{"compound": "MgSnSiO5", "space_group": "#38", "system": "+0.8% strain applied along the [001] axis", "method": "r2SCAN+SOC", "mh* (harmonic average over directions) [m₀]": 2.736, "strain energy [meV/atom]": 0.473, "uniaxial tensile stress (negative in compression) [GPa]": 1.703}